a-HfO2 slab with 6.7 surface OH per nm², reaction O-H* + HfCl4 → O-HfCl3* + HCl at a full inhibitor layer of benzoic acid (bound by PhCOOH + OH* → C7H5O2* + H2O; 5.0 per nm²), less one molecule per cell,, 1.19 nm² cell; r²SCAN+rVV10 (remark: not checked against measurements; a higher saddle may lie on the way; a surface atom is drawn up, over an unknown barrier; an unconfirmed saddle; one patch of a glass that a learned potential made; the inhibitors move aside, over an unknown barrier); energy of the transition state with respect to the separated reactants: 0.20 eV; Ea from the adsorbed state: 0.73 eV; change in transition-state energy due to the inhibitor (inhibited − uninhibited, most favorable site on each): 1.84 eV